Calculated properties

Task: estimate the HSE06 on r2SCAN geometries result for an O atom (bonded to 2 In and 2 Zn; to 1 In and 2 Zn without the defect; 2.90 Å from the defect) at interstitial H (charge -1; as H on metal; nearest metals Zn at 1.7 Å, In at 1.9 Å, Zn at 2.9 Å, Zn at 3.4 Å and Ga at 3.5 Å) in a-InGaZnO (In:Ga:Zn = 2:1:3) (remark: such values missed their lab check; a learned potential made the glass; usually not the lowest form at this charge; includes a lasting rearrangement of the glass).
Answer: ¹⁷O QCC (C_Q) 1.77 MHz

Q: What does PBEsol on HSE06 geometries give for N on O's site next to W on Hf's site in HfZrO4 (Pc) (polar orthorhombic phase, Hf and Zr in alternate (001) planes, charge -1, spin 1, on the O site with 2 Hf and 2 Zr at a mean 2.19 Å, about C1 symmetry, nucleus: Hf with 7 O at 2.05 to 2.27 Å, 3.53 Å from the atom with the most spin)?
A: The ∫(ρ↑ − ρ↓) dV over the atom's Voronoi cell is 0.006 electrons.

Q: What does HSE06 on r2SCAN geometries give for the F-43m GaAs host with scandium incorporated at 3.12% of the gallium lattice positions (6.9×10²⁰ cm⁻³) (periodic dopants in the neutral charge state, lattice vectors of the r2SCAN-relaxed undoped host, spin-orbit effects omitted) (remark: not checked against measurements)?
A: The doping-induced valence band edge shift (aligned at the host cores) is -0.073 eV, the band-unfolding weight of the VBM state is 97 %, the Sc character of the VBM is 3.3 %, the CBM energy of the doped crystal relative to the pristine CBM, after alignment at the host cores is 0.044 eV, the fraction of spectral weight preserved at the conduction band edge is 91 % and the Sc character of the CBM is 0.1 %.

Q: What does one-shot HSE06 on r2SCAN+rVV10 orbitals and geometries give for a free-standing (010) slab of polar orthorhombic (Pca21) ZrO2 with 6 cation layers (Ps ∥ c, clean 2×1 surface supercell, 2 La_Zr and 1 V_O per 54 Å² cell, placed in the central layers) (remark: not checked against measurements; the doped film is only metastable; the k-mesh can miss a band edge)?
A: The ionisation energy on the higher-vacuum-level side is 8.77 eV, the E_vac − E_VBM at the surface with the lower E_vac is 8.12 eV, the electron affinity (E_vac − E_C), higher-E_vac face is 4.33 eV, the electron affinity (EA) on the lower-vacuum-level side is 3.68 eV and the calculated E_g (counting any surface states) is 4.44 eV.

Task: estimate the PBE0-D3(BJ)/SMD//B3LYP-D4 result for the aqueous cleavage of the Zn-O bond of Zn(OH)(H2O)2-OZn(OH)(H2O)2 (a cluster model of an oxide of In, Ga, Zn or Sn, such as IGZO or ITO) by NH2OH (by its O) (3 further explicit waters, etchant at 1 mol/L, a path on which the metal first binds the new group) (remark: this method missed its lab check; the change with temperature is unreliable; the metal has fewer neighbors than in many solids, so may react far more easily than its film; the metal may hold too few waters; ωB97M-V's barriers on metals are below measured ones; forms with a further bridge, which can be much lower, were left out).
Answer: per-bond log10 TST rate (rate in s⁻¹) for 1 M etchant at T = 80 °C 8.0

Q: What does B2GP-PLYP-D3(BJ)//ωB97X-D3(BJ) give for gaseous Nb(iPr)Cl4 (name: tetrachloro(isopropyl)niobium) (remark: not checked against measurements)?
A: The vertical IE is 9.69 eV, the adiabatic IE is 8.35 eV, the E(neutral) − E(anion) with both at the neutral equilibrium geometry is 2.22 eV, the AEA is 2.59 eV and the anion vertical detachment energy is 2.82 eV.

Task: estimate the r2SCAN result for the 180° DW parallel to (11-20) in R3c LiNbO3 (Y wall at -1% equibiaxial strain transverse to P_s) (remark: not checked against measurements).
Answer: areal energy density of the domain wall 180.2 mJ/m², Peierls energy barrier for one-step translation of the whole domain wall 43.1 mJ/m² and ΔP across the domain wall 170.5 μC/cm²

Task: estimate the B3LYP-D4/C-PCM result for the aqueous cleavage of the Si-O bond of SiF3-OSiH3 (a cluster model of SiO2) by HF2⁻ (2 further explicit waters, etchant at 1 mol/L, associative path) (remark: this method missed its lab check; rough, as its top isn't a saddle).
Answer: Gibbs free energy rise ΔG (25 °C, between the two barrier-defining points of ωB97M-V) 28.1 kJ/mol

Task: estimate the r2SCAN with semicore states result for an In atom (bonded to 5 O at 2.09 to 2.22 Å) (the higher in coupling of 2 such) in amorphous In-Zn oxide (In:Zn = 5:1) (defect-free, quenched sample 6) (remark: such values missed their lab check, which had only other elements; a learned potential made the glass).
Answer: ¹¹⁵In quadrupolar coupling constant C_Q 275 MHz

Q: What does ωB97M-V/SMD//B3LYP-D4 give for the Si-N cleavage reaction in silicon nitride wet etching by aqueous H2PO4⁻ (model cluster Si(NHSiH3)2(NH2)-NHSiH3) (explicit solvation by 3 further H2O, 1 mol dm⁻³ etchant, by an associative mechanism) (remark: this method missed its lab check; the change with temperature is unreliable; ωB97M-V's Si-N barriers are far below those from measured etch rates)?
A: The Gibbs energy of activation at 80 °C taken as the largest increase from the reactants or any preceding minimum is 48.9 kJ/mol, the per-bond log10 TST rate (rate in s⁻¹) for 1 M etchant at T = 80 °C is 5.6, the Gibbs energy of activation at 160 °C taken as the largest increase from the reactants or any preceding minimum is 66.5 kJ/mol and the per-bond log10 TST rate (rate in s⁻¹) for 1 M etchant at T = 160 °C is 4.9.

Task: estimate the LAK on r2SCAN geometries result for an O atom (bonded to 3 In and 1 Zn at 1.97 to 2.39 Å) in amorphous In-Ga-Zn oxide (In:Ga:Zn = 3:2:1) (defect-free, quenched sample 8) (remark: such values missed their lab check; a learned potential made the glass; the sign means little, as η is near 1).
Answer: ¹⁷O QCC (C_Q) -1.92 MHz

Q: What does HSE06 give for a Bi substitutional on Al in α-Al2O3 (R-3c, rhombohedral) (charge -1, spin 1/2, about C3 symmetry, nucleus: O with 3 Al at 1.80 to 1.91 Å, 2.6 Å from the atom with the most spin, mean of 3 alike)?
A: The N_p↑ − N_p↓ in the atom's PAW sphere is 0.032 electrons.

Q: What does binary-encounter-Bethe (BEB) theory on G0W0 levels//ωB97X-D3(BJ) give for gaseous RuH2(PF3)4 (name: dihydridotetrakis(trifluorophosphine)ruthenium) (remark: not checked against measurements)?
A: The ionization rate constant K_iz for Maxwellian electrons at T_e = 2 eV is 3e-16 m³/s, the ionization rate constant K_iz for Maxwellian electrons at T_e = 3 eV is 2.9e-15 m³/s, the ionization rate constant K_iz for Maxwellian electrons at T_e = 5 eV is 2.3e-14 m³/s and the ionization rate constant K_iz for Maxwellian electrons at T_e = 10 eV is 1.4e-13 m³/s.

Q: What does PBEsol ΔSCF on HSE06 geometries give for a C atom (bonded to 1 C at 1.46 Å and 3 Si at 1.89 to 1.91 Å; bonded to the added C; 0.3 Å into the 4H-SiC from the interface) at interstitial C (charge -1; spin moment 1 μB; 1.1 Å into the amorphous SiO2 from the interface) in a stack of SiO2/4H-SiC(1-100) stack (remark: atoms' shifts narrowly missed their lab check; one small model of the interface; the mean of any spin-split line; includes a wider rearrangement of the stack; atoms move off their sites)?
A: The C 1s binding energy shift with respect to the same atom without the defect is -1.14 eV.

Task: estimate the TASK on r2SCAN geometries result for the F-43m ZnTe host with aluminum incorporated at 3.12% of the zinc lattice positions (5.6×10²⁰ cm⁻³) (regular array of uncharged dopant atoms, r2SCAN+rVV10-optimized cell of the undoped host, spin-orbit effects omitted) (remark: the same calculation in HSE06 missed its lab check).
Answer: optical bandgap increase with E_F raised rigidly in the undoped host bands to give the same electron count 0.527 eV, electron optical mass (pristine host, rigid-band model, same carrier concentration) 0.271 m_0 and bare plasma energy for the same number of electrons in the rigid bands of the undoped host 1.68 eV

Task: estimate the LAK on r2SCAN geometries result for an O atom (bonded to 2 Ga and 1 Zn; 3.55 Å from the defect) at an O vacancy holding two H (charge 0; as two H on metals; the missing O was bonded to 3 Ga; nearest metals Ga at 1.7 Å, Ga at 1.9 Å, Ga at 2.1 Å, Zn at 2.9 Å and Ga at 3.0 Å) in amorphous Ga-Zn oxide (Ga:Zn = 5:1) (remark: such values missed their lab check; a learned potential made the glass).
Answer: ¹⁷O QCC (C_Q) 5.08 MHz

Q: What does DD-PBE0 on HSE06 geometries give for Mn on Ga's site next to a vacancy of N in wurtzite GaN (P63mc) (charge +3, spin 2, about Cs symmetry, nucleus: Ga with 4 N at 1.94 to 1.97 Å, 3.34 Å from the atom with the most spin)?
A: The nuclear quadrupole coupling constant (NQCC) of gallium-69 is -7.18 MHz and the ∫(ρ↑ − ρ↓) dV over the atom's Voronoi cell is 0.011 electrons.

Q: What does PBEsol on r2SCAN geometries give for In migration by the vacancy mechanism in Ru2Al3 (I4/mmm) (on Al's site, paired with a vacancy of Al) (remark: not checked against measurements; an upper bound; activation energies built on it missed their lab check)?
A: The migration energy in the (001) plane is 1.29 eV, the upper-bound activation energy for migration in three dimensions is 3.78 eV and the E_saddle,max (solute hops) − E_min (solute–vacancy pair) is 0.57 eV.

Q: What does HISS give for interstitial H in amorphous Sn-Zn oxide (Sn:Zn = 1:2) (remark: a learned potential made the glass; the activation energy is too high, to judge by measurements on In-Ga-Zn oxides)?
A: The standard deviation over samples of the long-range migration barrier from the deepest site, charge +1 is 0.29 eV.

Task: estimate the TASK on r2SCAN geometries result for Ge (Fd-3m) doped with 1.56 at.% substitutional Zn (6.8×10²⁰ cm⁻³) (non-SOC calculation, ordered array of neutral impurities, host at its undoped r2SCAN lattice constants, conduction band edge defined at L) (remark: not checked against measurements).
Answer: Fermi level position below the valence band maximum of the undoped host at the same hole concentration with a jellium background 0.539 eV

Task: estimate the harmonic transition-state theory on rev-vdW-DF2 result for SiH2Br2* ⟶ SiH2Br* + Br* on the Si-terminated ZrSi2(021) surface (c < a < b) (remark: this method missed its lab check on barriers; the saddle is mainly another motion than the bond's breaking).
Answer: decadic logarithm of the forward rate coefficient in s⁻¹ at 200 °C 10.5, decadic logarithm of the forward rate coefficient in s⁻¹ at 300 °C 10.8, decadic logarithm of the forward rate coefficient in s⁻¹ at 400 °C 11.1, log₁₀(k_−1/s⁻¹), reverse step, per site with θ = 1 for each reacting adsorbate, T = 300 °C -3.7 and log10 γ at 300 °C, γ = reaction probability per gas-surface collision -1.5

Q: What does PBEsol on HSE06 geometries give for an O vacancy with added Cl (charge +1; 2.1 Å into the amorphous Al2O3 from the interface; nearest its centre are Cl at 0.0 Å, Al at 2.2 Å and In at 2.6 Å) in a stack of amorphous Al2O3 on amorphous InGaZnO4 (remark: atoms' shifts narrowly missed their lab check; one small model of the interface; includes a wider rearrangement of the stack)?
A: The defect-induced Al 2p core-level binding-energy shift without final-state effects, for an individual atom 2.2 Å from the defect centre is 0.79 eV, the defect-induced In 3d core-level binding-energy shift without final-state effects, for an individual atom 2.6 Å from the defect centre is 0.78 eV, the defect-induced O 1s core-level binding-energy shift without final-state effects, for an individual atom 2.7 Å from the defect centre is 0.45 eV, the defect-induced Al 2p core-level binding-energy shift without final-state effects, for an individual atom 2.7 Å from the defect centre is 0.57 eV, the defect-induced O 1s core-level binding-energy shift without final-state effects, for an individual atom 2.8 Å from the defect centre is 0.38 eV and the defect-induced O 1s core-level binding energy shift (initial-state approximation, single atom at 2.9 Å from the defect centre, lower-valued of 2 groups there) is 0.21 eV.

Q: What does r2SCAN give for Ga on As's site next to interstitial H in zinc-blende GaAs (F-43m) (charge -1, Cs symmetry, atom: the defect's H, with 2 Ga as neighbours) (remark: the cell may be too small)?
A: The largest eigenvalue of the on-site force-constant matrix (all other atoms held fixed) is 13.2 eV/Å², the intermediate principal value of the onsite force-constant tensor Φ_ii (all other atoms clamped) is 3.10 eV/Å², the on-site force constant along the softest direction (all other atoms fixed) is 0.54 eV/Å² and the harmonic ZPE(H) − ZPE(D) is 57 meV.

Q: What does HSE06 on r2SCAN geometries give for an H atom (of a hydroxyl; nearest O at 0.972 and 2.36 Å; its O has In at 2.17 Å (which has 6 O), In at 2.21 Å (6 O), In at 2.63 Å (5 O)) at an O vacancy with two H 2.2 and 4.7 Å away (charge +2; as one H on metal and a hydroxyl; the missing O was bonded to 2 In, 1 Ga and 1 Zn; the metals nearest to the vacant site are Zn at 2.0 Å, Ga at 2.1 Å, In at 2.5 Å, In at 2.9 Å and Ga at 3.2 Å) in a-InGaZnO (In:Ga:Zn = 1:2:1) (remark: such values missed their lab check, which had only other elements; a learned potential made the glass)?
A: The ²H quadrupole coupling C_Q (eQV_zz/h) is 0.284 MHz and the asymmetry η_Q of the quadrupole coupling tensor is 0.02.

Q: What does DD-r2SCAN give for Ba on Hf's site next to interstitial H in monoclinic HfO2 (P21/c) (net spin 1 μB at charge 0 and 0 μB at charge -1, in a metastable form at charge -1) (remark: one charge is never the lowest (negative U))?
A: The total mass-weighted distortion ΔQ (0/-1) is 5.23 amu^½ Å and the largest single-atom relaxation between charge states 0 and -1 is 0.33 Å.

Task: estimate the result of a mean-field microkinetic model on RPBE//rev-vdW-DF2 (worse than guessing on published processes) for thermal ALD of ruthenium on a Ru(0001) surface from Ru(hfac)2(CO)2 (hfac = hexafluoroacetylacetonate) followed by B2H6 (doses: 10 Pa for 2 s then 100 Pa for 10 s, with 5 s purges, hfac: hexafluoroacetylacetonate) (remark: this model missed its lab check; the model has no sink for the precursor's carbon, so any that stays limits growth; no growth of Ru, with solid B favoured; that may be false, as this functional puts deposition too far uphill).
Answer: net growth per cycle (GPC) of Ru at 100 °C 0.00 atoms/nm², net growth per cycle (GPC) of Ru at 200 °C 0.00 atoms/nm², net growth per cycle (GPC) of Ru at 300 °C 0.00 atoms/nm² and net growth per cycle (GPC) of Ru at 400 °C 0.00 atoms/nm²

Q: What does ωB97X-D3(BJ) give for the pre-reaction complex of the gas-phase protolysis Sn(CH3O)2(CH3)2 + CH3OH → Sn(CH3O)3(CH3) + CH4 (total electron spin 0)?
A: The length of the Sn–C bond that is cleaved in the reaction is 2.10 Å, the Sn-C MBO (bond broken on reaction) is 1.10, the length of the H–O bond that is cleaved in the reaction is 0.98 Å, the H-O MBO (bond broken on reaction) is 0.91, the r(Sn–O) for the bond made in the reaction is 2.75 Å and the Sn-O Mayer bond order (bond formed by the reaction) is 0.17.

Task: estimate the r2SCAN+rVV10 result for a free-standing (011) slab of polar orthorhombic (Pca21) ZrO2 with 8 cation layers (ε_biaxial = -1.5%, bare slab, polar axis ∥ [001]) (remark: the same calculation in HSE06 missed its lab check; it may have no barrier to the lower form; only metastable; the k-mesh can miss a band edge).
Answer: bulk-based ionization potential (IP) of the positive polar face 5.64 eV and depth of the bulk valence band maximum below the vacuum level of the negative polar face 7.42 eV

Task: estimate the ωB97M-V/SMD//B3LYP-D4 result for the third intermediate in the aqueous cleavage of the Si-N bond of Si(OSiH3)2(NH2)-NHSiH3 (a cluster model of silicon oxynitride) by two HF (3 further explicit waters, etchant at 1 mol/L, its parts already together, associative path; at this point: adduct).
Answer: Si–N(leaving group) Wiberg bond index 0.45, net atomic charge of the silicon centre from intrinsic atomic orbitals 1.85 e and IAO atomic charge on the departing N atom -0.92 e

Task: estimate the CCSD(T)//ωB97X-D3(BJ) result for the gas-phase dissociative ionization e⁻ + TeH(NEt2) → TeH⁺ + NEt2 + 2 e⁻ (remark: not checked against measurements).
Answer: 0 K thermochemical threshold energy 10.67 eV

Task: estimate the rev-vdW-DF2//r2SCAN+rVV10 result for the reaction O-H* + WF6 → O-WF5* + HF (first ligand exchange) on hydroxylated wurtzite ZnO(10-10), with 3.0 terminal OH, 3.0 bridging OH and 3.0 H2O per nm² (1.34 nm² cell) (remark: r2SCAN+rVV10 missed its lab check on barriers; other bonds change too).
Answer: activation barrier relative to the adsorbed state 0.98 eV, E_TS − E(separated reactants) -0.38 eV, reverse activation energy from the adsorbed products 0.63 eV and maximum uphill energy along the full pathway through desorption, from any state to any later one 0.98 eV

Task: estimate the RPBE on r2SCAN geometries result for dissolved V in trigonal Ta2C (P-3m1, trigonal) (chemical-potential range limited by precipitation of the pure elements or by vacancies forming spontaneously, without other compounds as competing phases) (remark: not checked against measurements).
Answer: activation energy for interstitial diffusion at equilibrium under Ta-rich conditions, referenced to the most stable site 7.78 eV and activation energy for interstitial diffusion at equilibrium under C-rich conditions, referenced to the most stable site 8.77 eV